Crystal & Symmetry & Method & Result \\
\hline
CsInF4 & P4/mbm & r2SCAN, of the electrons alone, at long wavelengths & refraction index 1.497; optical anisotropy Δn 0.003 \\
AlBS4 & C2/m & r2SCAN & atomic volume 16.7 Å³ per atom \\
hexagonal PbHgSr & No. 186 & r2SCAN with spin-orbit coupling & r2SCAN mean spin splitting at E$_F$ 74 meV \\
Pd2TiTe2 & P-4m2 & PBEsol & calculated electronic band gap 0.38 eV \\
hexagonal Sc$_7$P$_3$ & No. 186 & PBEsol, at 300 K with vibrations & finite-temperature volume V at room temperature (DFT-PBEsol, vibrations included) 19.29 Å³ per atom \\
Li2AgSn2 & I41/amd & PBEsol & mass density 5.82 g/cm^3; total density of states (TDOS) at E$_F$ 0.24 per eV per atom \\
monoclinic AlLiCl$_4$ & No. 13 & r2SCAN+rVV10 & mass density 2.47 g/cm^3; decomposition energy (negative if stable) 50 meV/atom; cohesive energy (E$_{coh}$) 3.67 eV/atom \\
PtSeS & P3m1 & r2SCAN & magnetic moment per atom 0.00 μ_B/atom \\